First-principles data

gaseous PMe2(NEtMe)⁺, doublet, cation of: (ethylmethylamino)dimethylphosphine / ωB97X-D3(BJ) / Hirshfeld charge on the P atom: 0.40 e / Hirshfeld charge on each methyl ligand: 0.13 e / Hirshfeld charge on the ethylmethylamido ligand: 0.33 e / Hirshfeld spin population on the P atom: 0.49 / Hirshfeld spin population on each methyl ligand: 0.07 / Hirshfeld spin population on the ethylmethylamido ligand: 0.35